According to r2SCAN+rVV10, Al2Se3 (Imm2) has a computed band gap of 1.90 eV. In experiments on Al2Se3 (wurtzite, P63mc), the band gap is 3.1 eV (298 K).
According to r2SCAN, tetragonal Sc5Rh4Ir (P4/mmm) has a computed band gap of 0.00 eV.